{"formula": "amorphous InGaZnO4 (a-InGaZnO4)", "case": "O atom (bonded to 4 Zn; 2.61 Å from the defect) at interstitial H (charge -1; as H on metal; nearest metals Zn at 1.7 Å, Ga at 1.8 Å, Zn at 2.7 Å, Ga at 2.9 Å and Zn at 3.0 Å)", "xc": "r²SCAN", "remark": "such values missed their lab check; a learned potential made the glass; usually not the lowest form at this charge", "oxygen-17 quadrupolar coupling C_Q [MHz]": 2.16, "quadrupolar asymmetry parameter η_Q": 0.67}